Computed values

r2SCAN meta-GGA predicts that AlN (P63mc) (wurtzite structure, under a constant hydrostatic pressure of 4 GPa, in shear on (0001) along [1-100], other stresses relaxed, stress and strain counted from the hydrostatic state) has a ρv² of the slowest elastic wave under 24.5% shear strain of 22.8 GPa.

rev-vdW-DF2 predicts that CH₃C(CH₂)CH₃/Ru(10-11) has a change in zero-point energy upon adsorption of -0.06 eV, a q_Bader(ads) of -0.29 e, a ΔWF on adsorption, 0.93 nm² per adsorbate of -0.76 eV and a highest unscaled harmonic adsorbate frequency ω_max of 3010 cm-1.